Computed values

GGA-PBEsol gives hexagonal CuRbTe (space group P6₃/mmc) (remark: without LO-TO splitting) a highest phonon wavenumber at q = 0 (without LO–TO splitting) of 180 cm^-1.

r²SCAN gives MoCd4 (space group Im-3m) (on the lattice of MoIn4) (remark: without LO-TO splitting) a highest phonon wavenumber at q = 0 (without LO–TO splitting) of 240 cm^-1.

vdW-DF3-opt1 gives tetragonal InV₂ (space group I4/mmm) (remark: without LO-TO splitting) a highest phonon wavenumber at q = 0 (without LO–TO splitting) of 296 cm^-1.

GGA-PBEsol predicts that cubic IrSrRbH₆ (space group F-43m) (remark: without LO-TO splitting) has a highest phonon wavenumber at q = 0 (without LO–TO splitting) of 2002 cm^-1.